Simulation summary

Crystal & System & Theory & Remark & Result \\
\hline
a-InGaO (In:Ga = 2:1) & O atom (bonded to 2 In and 1 Ga; 3.98 Å from the defect) at interstitial H (charge -1; as H on metal; nearest metals In at 1.8 Å, In at 2.0 Å, In at 3.0 Å, In at 3.4 Å and Ga at 3.5 Å) & r2SCAN meta-GGA & such values missed their lab check; a learned potential made the glass; usually not the lowest form at this charge; includes a lasting rearrangement of the glass & quadrupole coupling C_Q of ¹⁷O 5.77 MHz; field-gradient asymmetry η 0.67 \\
a-GaZnO (Ga:Zn = 2:1) & O atom (bonded to 1 Ga and 2 Zn at 1.84 to 1.99 Å), pristine, quenched model 5 & HSE06 on r²SCAN geometries & such values missed their lab check; a learned potential made the glass & quadrupole coupling C_Q of ¹⁷O 5.52 MHz \\
a-GaZnO (Ga:Zn = 5:1) & O atom (bonded to 2 Ga and 1 Zn; 2.90 Å from the defect) at interstitial H (charge +1; as a hydroxyl; nearest metals Ga at 2.4 Å, Zn at 2.5 Å, Ga at 3.0 Å, Ga at 3.1 Å and Ga at 3.2 Å) & LAK on r²SCAN geometries & such values missed their lab check; a learned potential made the glass & quadrupole coupling C_Q of ¹⁷O 5.15 MHz \\
amorphous In-Ga-Zn-O (In:Ga:Zn = 1:2:1) & O atom (bonded to 1 In and 2 Ga at 1.85 to 2.06 Å), pristine, quenched model 6 & HSE06 on r²SCAN geometries & such values missed their lab check; a learned potential made the glass & quadrupole coupling C_Q of ¹⁷O 6.10 MHz \\
a-InZnO (In:Zn = 5:1) & O atom (bonded to 3 In and 1 Zn at 1.97 to 2.28 Å), pristine, quenched model 5 & r2SCAN meta-GGA & such values missed their lab check; a learned potential made the glass & quadrupole coupling C_Q of ¹⁷O 2.31 MHz; field-gradient asymmetry η 0.31 \\
a-InGaO (In:Ga = 3:1) & O atom (bonded to 3 In at 2.05 to 2.22 Å), pristine, quenched model 8 & HSE06 on r²SCAN geometries & such values missed their lab check; a learned potential made the glass & quadrupole coupling C_Q of ¹⁷O 5.28 MHz \\
amorphous In-Ga-Zn oxide (In:Ga:Zn = 1:3:6) & O atom (bonded to 1 In, 1 Ga and 2 Zn at 1.86 to 2.17 Å), defect-free, quenched sample 6 & HSE06 on r²SCAN geometries & such values missed their lab check; a learned potential made the glass & quadrupole coupling C_Q of ¹⁷O 1.37 MHz \\
amorphous InGaZnO4 & O atom (bonded to 1 In and 2 Ga; 2.67 Å from the defect) at an O vacancy (charge +2; the missing O was bonded to 2 In and 2 Ga; nearest metals In at 2.2 Å, Ga at 2.3 Å, Ga at 2.4 Å, In at 2.7 Å and Ga at 3.3 Å) & r2SCAN meta-GGA & such values missed their lab check; a learned potential made the glass & quadrupole coupling C_Q of ¹⁷O -4.75 MHz; field-gradient asymmetry η 0.63 \\
a-InZnO (In:Zn = 1:2) & O atom (bonded to 1 In and 3 Zn; 3.14 Å from the defect) at an O vacancy holding two H (charge +2; as one H on metal and a hydroxyl; the missing O was bonded to 1 In and 3 Zn; nearest metals Zn at 1.7 Å, In at 1.9 Å, Zn at 2.2 Å, Zn at 2.7 Å and In at 3.3 Å) & LAK on r²SCAN geometries & such values missed their lab check; a learned potential made the glass & quadrupole coupling C_Q of ¹⁷O -1.38 MHz \\
a-GaZnO (Ga:Zn = 1:5) & O atom (bonded to 1 Ga and 3 Zn; to 1 Ga and 2 Zn without the defect; 3.10 Å from the defect) at an O vacancy (charge 0; the missing O was bonded to 4 Zn; nearest metals Zn at 1.3 Å, Zn at 1.7 Å, Zn at 1.8 Å, Zn at 2.9 Å and Zn at 3.5 Å) & LAK on r²SCAN geometries & such values missed their lab check; a learned potential made the glass; the sign means little, as η is near 1 & quadrupole coupling C_Q of ¹⁷O -2.90 MHz \\
a-InGaO (In:Ga = 1:1) & O atom (bonded to 3 Ga at 1.88 to 1.97 Å), pristine, quenched model 8 & r2SCAN meta-GGA & such values missed their lab check; a learned potential made the glass & quadrupole coupling C_Q of ¹⁷O 5.30 MHz; field-gradient asymmetry η 0.56 \\
amorphous In-Ga oxide (In:Ga = 1:5) & O atom (bonded to 1 In and 3 Ga at 1.89 to 2.46 Å), defect-free, quenched sample 4 & r2SCAN meta-GGA & such values missed their lab check; a learned potential made the glass & quadrupole coupling C_Q of ¹⁷O -2.16 MHz; field-gradient asymmetry η 0.87 \\
amorphous In-Zn oxide (In:Zn = 2:1) & O atom (bonded to 1 In and 3 Zn; 2.84 Å from the defect) at interstitial H (charge -1; as a hydroxyl; nearest metals In at 2.4 Å, In at 2.7 Å, In at 2.7 Å, In at 2.8 Å and Zn at 2.8 Å) & LAK on r²SCAN geometries & such values missed their lab check; a learned potential made the glass; the structure isn't a minimum in HSE06; it may ionize in a larger cell; metals trap two of the electrons, and in HSE06 such forms are almost never as stable as charge +1 & quadrupole coupling C_Q of ¹⁷O -1.80 MHz \\
a-InZnO (In:Zn = 1:3) & O atom (bonded to 1 In and 3 Zn; 2.97 Å from the defect) at an O vacancy with one H 4.1 Å away (charge -1; as H on metal; the missing O was bonded to 1 In and 3 Zn; the metals nearest to the vacant site are In at 1.4 Å, Zn at 1.8 Å, Zn at 2.1 Å, Zn at 2.7 Å and Zn at 3.3 Å) & LAK on r²SCAN geometries & such values missed their lab check; a learned potential made the glass; it may ionize in a larger cell; metals trap two of the electrons, and in HSE06 such forms are almost never as stable as charge +1 & quadrupole coupling C_Q of ¹⁷O 2.62 MHz \\
amorphous In-Ga-Zn-O (In:Ga:Zn = 2:3:1) & O atom (bonded to 3 In and 1 Ga at 1.95 to 2.32 Å), pristine, quenched model 4 & r2SCAN meta-GGA & such values missed their lab check; a learned potential made the glass; the sign means little, as η is near 1 & quadrupole coupling C_Q of ¹⁷O 3.36 MHz; field-gradient asymmetry η 1 \\
amorphous In-Ga-Zn oxide (In:Ga:Zn = 1:1:2) & O atom (of a hydroxyl; neighbours Zn at 2.00 Å (which has 4 O), Zn at 2.03 Å (4 O), Zn at 2.11 Å (4 O); H at 0.986 Å; 0.99 Å from the defect) at interstitial H (charge -1; as a hydroxyl; nearest metals Zn at 2.4 Å, Zn at 2.5 Å, Zn at 2.5 Å, Ga at 2.5 Å and Zn at 2.9 Å) & HSE06 on r²SCAN geometries & such values missed their lab check; a learned potential made the glass; it may ionize in a larger cell; metals trap two of the electrons, and in HSE06 such forms are almost never as stable as charge +1 & quadrupole coupling C_Q of ¹⁷O -4.23 MHz; field-gradient asymmetry η 0.34 \\
a-GaZnO (Ga:Zn = 1:1) & O atom (bonded to 1 Ga and 3 Zn; 3.75 Å from the defect) at interstitial H (charge -1; as a hydroxyl; nearest metals Zn at 2.4 Å, Ga at 2.4 Å, Zn at 2.4 Å, Zn at 2.6 Å and Ga at 3.2 Å) & HSE06 on r²SCAN geometries & such values missed their lab check; a learned potential made the glass; metals trap two of the electrons; includes a lasting rearrangement of the glass; the sign means little, as η is near 1 & quadrupole coupling C_Q of ¹⁷O 1.80 MHz \\
amorphous In-Ga-Zn-O (In:Ga:Zn = 1:4:1) & O atom (bonded to 1 In and 2 Ga at 1.83 to 2.25 Å), pristine, quenched model 4 & r2SCAN meta-GGA & such values missed their lab check; a learned potential made the glass & quadrupole coupling C_Q of ¹⁷O 4.06 MHz; field-gradient asymmetry η 0.70 \\
amorphous In$_{2}$O$_{3}$ & O atom (bonded to 3 In; 3.05 Å from the defect) at an O vacancy (charge +2; the missing O was bonded to 4 In; nearest metals In at 2.1 Å, In at 2.1 Å, In at 2.6 Å, In at 3.0 Å and In at 3.5 Å) & r2SCAN meta-GGA & such values missed their lab check; a learned potential made the glass & quadrupole coupling C_Q of ¹⁷O 5.91 MHz; field-gradient asymmetry η 0.34 \\
amorphous In-Ga-Zn oxide (In:Ga:Zn = 2:1:3) & O atom (bonded to 3 In and 1 Zn at 2.10 to 2.43 Å), defect-free, quenched sample 7 & r2SCAN meta-GGA & such values missed their lab check; a learned potential made the glass; the sign means little, as η is near 1 & quadrupole coupling C_Q of ¹⁷O 3.27 MHz; field-gradient asymmetry η 0.93 \\
a-InGaO (In:Ga = 1:2) & O atom (bonded to 1 In and 2 Ga; 2.73 Å from the defect) at interstitial H (charge -1; as H on metal; nearest metals Ga at 1.6 Å, In at 2.1 Å, Ga at 2.8 Å, Ga at 2.8 Å and Ga at 2.8 Å) & r2SCAN meta-GGA & such values missed their lab check; a learned potential made the glass; usually not the lowest form at this charge & quadrupole coupling C_Q of ¹⁷O 3.10 MHz; field-gradient asymmetry η 0.80 \\
amorphous In-Ga-Zn-O (In:Ga:Zn = 10:1:1) & O atom (bonded to 1 In, 1 Ga and 1 Zn; 3.72 Å from the defect) at interstitial H (charge -1; as a hydroxyl; nearest metals In at 2.4 Å, In at 2.7 Å, In at 2.8 Å, Ga at 2.9 Å and In at 3.4 Å) & HSE06 on r²SCAN geometries & such values missed their lab check; a learned potential made the glass; the structure isn't a minimum in HSE06; it may ionize in a larger cell; metals trap two of the electrons, and in HSE06 such forms are almost never as stable as charge +1; includes a lasting rearrangement of the glass & quadrupole coupling C_Q of ¹⁷O 5.18 MHz \\
amorphous In-Ga-Zn-O (In:Ga:Zn = 3:2:1) & O atom (bonded to 2 In, 1 Ga and 1 Zn at 1.97 to 2.18 Å), pristine, quenched model 5 & HSE06 on r²SCAN geometries & such values missed their lab check; a learned potential made the glass & quadrupole coupling C_Q of ¹⁷O -2.24 MHz \\
a-GaZnO (Ga:Zn = 1:2) & O atom (bonded to 1 Ga and 3 Zn at 1.87 to 2.06 Å), pristine, quenched model 4 & HSE06 on r²SCAN geometries & such values missed their lab check; a learned potential made the glass & quadrupole coupling C_Q of ¹⁷O -2.41 MHz \\